interstitial H in amorphous InGaZnO4 (cooled at 3 K/ps), 168-atom sample no. 7 by r²SCAN + transition-state theory (remark: a learned potential made the glass; the activation energy is too high, to judge by measurements) → activation energy of the defect's diffusivity (charge +1, 100 to 400 °C) 1.01 eV, log10 of the diffusivity's Arrhenius prefactor in cm²/s (charge +1, 100 to 400 °C) -1.1